First-principles data

Compound; Space group; Case; Functional; Remark; Result
As3 Ga5 In1 P3; Pm; +3% strain applied along the [001] axis; GFN1-xTB (tight binding); -; mean atomic volume 23.7 Å³/atom
ReMoSSe3; P3m1; -; GGA-PBE; doubtful: it includes the strain energy of another functional's geometry; ΔE_f -0.40 eV atom⁻¹